{"compound": "Be3HgTe4", "space_group": "P-43m", "method": "HSE06", "lowest optical phonon at the zone centre (negative if imaginary) [cm⁻¹]": 54.69}